DFT results

- HfZrTiPtS8 in P2/m: DFT-LDA (remark: doubtful: it includes the strain energy of another functional's geometry) mixing energy relative to Zr2TiPtS8 and Hf2TiPtS8 in the P2/m structure 0.214 meV/atom